## O interstitial in amorphous In-Ga-Zn-O (In:Ga:Zn = 1:4:1), at a site where it rests at charge 0 as a peroxide ion, with O bonded to Ga at 1.89 Å, In at 2.11 Å, and O bonded to Ga at 1.94 Å, Zn at 2.10 Å
DFT (r2SCAN) results
remark: a learned potential made the glass; not checked against measurements, and a related check on crystals missed; the RPA puts such levels lower in energy; one site in one model
(0/2-) thermodynamic transition level below the conduction band edge: 1.16 eV

## orthorhombic Hf0.5Zr0.5O2 between W(001) electrodes with 6.0 more O per nm², O atom (bonded to 1 W at 1.85 Å and 1 Hf at 1.95 Å with an angle of 127°; 2.7 Å from the defect's centre; 1.5 Å into the orthorhombic Hf0.5Zr0.5O2 from the electrode's outer plane that the polarization points away from) at F on O's site (1.9 Å into the orthorhombic Hf0.5Zr0.5O2 from the electrode's outer plane that the polarization points away from) in a stack
LAK ΔSCF on r2SCAN geometries results
remark: atoms' shifts narrowly missed their lab check; one small model of the interface; the stack has a lower, rebuilt form; the oxide's binding energies are probably too high
O 1s BE (vs. E$_F$, calibrated to one measured line): 530.28 eV

## BCl$_3$ adsorbed on low-cristobalite SiO$_2$(101) with a surface Si–CH$_3$ density of 4.9 nm⁻², molecular adsorption, coverage 0.61 nm⁻²
r2SCAN+rVV10 results
minimum nonbonded Cl(ads)···H(surf) distance: 3.03 Å
maximum change in B–Cl bond length upon adsorption: 0.002 Å

## Si-terminated NbSi$_2$(10-12) slab with one C atom substituted for Si in its uppermost atomic plane, C shifts off the site during geometry optimization
rev-vdW-DF2 results
remark: this method missed its lab check on pure metals
ΔE$_{sub}$ for C replacing Si, with μ(C) = E(CH$_4$, gas) − 2 E(H$_2$, gas) and μ(Si) = E(solid Si) per atom: 3.03 eV
segregation energy relative to the equivalent site 4.1 Å below the surface (negative if this site is favored): -1.14 eV